r²SCAN gives Pt2Ni5Co [P4/mmm] a cell volume per atom of 11.9 Å^3/atom.